DFT results

DFT-PBEsol predicts that monoclinic AgAu5In intermetallic [Cm] has a formation energy of -0.10 eV/atom.
hybrid DFT (HSE06) gives tetragonal CsRbN3I [P4212] a volume of 29.5 Å³/atom.
DFT (r2SCAN) gives Bi2O2Se [I4/mmm] (remark: without LO-TO splitting) a highest zone-center phonon of 433 cm-1.
MACE-MPA-0 (machine-learned potential) predicts that MgBe5S2Te4 [P3m1] has an elastic constant C44 of 14.34 GPa, a Poisson's ratio (Hill average) of 0.337, a longitudinal speed of sound in a polycrystal of 4.522 km/s, a transverse speed of sound in a polycrystal of 2.245 km/s and an elastic Debye temperature of 268.9 K.
hybrid DFT (HSE06) predicts that trigonal barium iron oxide BaFe2O6 [P-31m] (remark: not the ground state) has an elastic constant C33 of 148.3 GPa, an elastic constant C44 of 36.41 GPa, a highest zone-centre vibration of the computed cell of 687.5 cm⁻¹, a largest spin moment on one atom of 2.689 μB, a Poisson's ratio (Hill average) of 0.308 and a longitudinal speed of sound in a polycrystal of 5.911 km/s.
PBEsol+SOC predicts that tetragonal PdNi8 intermetallic [I4/mmm] has a density of states within about 0.2 eV of the Fermi level of 1.690 states/eV per atom, a largest spin moment on one atom of 0.661 μB and a largest orbital moment on one atom, in size of 0.053 μB.
DFT (r2SCAN) gives trigonal Cu2Al intermetallic [P-3m1] a lattice constant a of 4.115 Å, a lattice constant c of 5.044 Å, a density of 6.916 g/cm³ and a mean distance to the nearest neighbour of 2.493 Å.
hybrid DFT (HSE06) predicts that orthorhombic calcium palladium silicide Ca2Pd2Si [Immm] (at the lattice parameters of La2Pd2Si) (remark: doubtful) has a density of states within about 0.2 eV of the Fermi level of 0.416 states/eV per atom.
r2SCAN+rVV10 predicts that orthorhombic ordered Cd0.5Hg0.5S [Pmc21] has a volume of 25.3 Å³/atom.
hybrid DFT (HSE06) predicts that Ga6P5As [P-4m2] has a calculated band gap of 2.15 eV.
PET-MAD-S 1.6+D3(BJ) (machine-learned potential) predicts that K3Cu2AgC6 [C2/m] has a volume of 22.3 Å³/atom.
optB88-vdW gives rhombohedral Ba2OS [R-3m] a formation energy of -2.74 eV/atom.
DFT (LDA) predicts that trigonal CuAu2AgIn intermetallic [P3m1] (remark: doubtful: it includes the strain energy of another functional's geometry) has a formation energy of 0.01 eV/atom.
r2SCAN+D3(BJ) gives tetragonal ordered MgS0.4Te0.6 [I-4m2] (+5.4% [110]/[001] shear strain) an energy relative to the unstrained cell of 5.499 meV/atom and a shear stress of 1.167 GPa.
DFT (r2SCAN) predicts that tetragonal gold silicide Au4Si [I-42m] has a formation energy of -0.02 eV/atom.
hybrid DFT (HSE06) predicts that monoclinic ZnInAl3 intermetallic [Cm] (remark: without LO-TO splitting) has a highest zone-center phonon of 338 cm-1.
SevenNet-l3i5 (machine-learned potential) gives hexagonal MnCuGa intermetallic [P63/mmc] a lowest optical phonon at the zone centre (negative if imaginary) of 41.93 cm⁻¹.
PET-OMAD-S+D3(BJ) (machine-learned potential) gives Ba3SrC8 [C2] (+5.4% shear strain between [100] and [010]) an energy relative to the unstrained cell of 6.074 meV/atom and a shear stress of 1.586 GPa.
r2SCAN+D4 predicts that monoclinic Ga2SeS2 [Cm] has a formation energy of -0.80 eV/atom.
DFT (r2SCAN) gives trigonal HfMoSi2C4 [P3m1] (ε_biax = +2% in the (0001) plane, all other strains zero) a mean distance to the nearest neighbour of 1.960 Å, a shortest distance from Si to its first shell of neighbours of 1.851 Å and a longest distance from Si to its first shell of neighbours of 1.996 Å.
DFT-PBEsol predicts that monoclinic CaTlInBr3Cl [Cm] has a highest zone-centre vibration of the computed cell of 231.3 cm⁻¹ and an energy of mixing from CaTlInBr4 and CaTlInCl4 in the Cm structure of 5.506 meV/atom.
MACE-MPA-0 (machine-learned potential) gives orthorhombic Sr2Y2CuAgSe6 [Amm2] (remark: without LO-TO splitting) a highest zone-center phonon of 188 cm-1.
hybrid DFT (HSE06) predicts that monoclinic LiH2N [Cm] has a mean distance from the Li site to its 14 nearest neighbours of 2.454 Å.
DFT (r2SCAN) predicts that hexagonal aluminum indium phosphide Al2InP3 [P6322] has a density of 4.061 g/cm³, a mean distance to the nearest neighbour of 2.579 Å, a lattice constant a of 6.405 Å, a lattice constant c of 6.023 Å, a mean distance from Al to its 6 nearest neighbours of 2.596 Å and a mean distance from In to its 6 nearest neighbours of 2.648 Å.
QSGW gives 2H-YCuO2 [P63/mmc] (biaxially strained by +1% in the (0001) plane) a calculated band gap of 5.19 eV. Experiment gives unstrained YCuO2 (phase not stated) an optical gap of 3.5 eV.
OFR2 gives cubic Nb6InBi intermetallic [Pm-3] a density of states within about 0.4 eV of the Fermi level of 1.117 states/eV per atom.
DFT (LDA) gives cubic zirconium lead oxide Zr3PbO8 [P-43m] a calculated band gap of 2.50 eV.
rVV10 predicts that trigonal LaH2I [P-3m1] (+1.8% [11-20]/[0001] shear strain) (remark: without LO-TO splitting) has a highest zone-center phonon of 1021 cm-1.
DFT (r2SCAN) predicts that tetragonal CoSn2 (cobalt distannide) [I4/mcm] (uniaxial [110] strain of +3%, laterally clamped) has a mean distance to the nearest neighbour of 2.734 Å, a shortest distance from Co to its first shell of neighbours of 2.713 Å and a longest distance from Co to its first shell of neighbours of 2.769 Å.
DFT (r2SCAN) gives RbAg3Mg4Sb4 [I4mm] (remark: doubtful: the cell and its end members may not have kept one structure) an energy of mixing from RbMgSb and AgMgSb in the P4/nmm structure of 73.78 meV/atom.
DFT (r2SCAN) predicts that orthorhombic TiNb2 intermetallic [Cmmm] has a density of states within about 0.2 eV of the Fermi level of 1.505 states/eV per atom.
r2SCAN+SOC predicts that orthorhombic TaAu intermetallic [Cmme] has a formation energy of -0.12 eV/atom.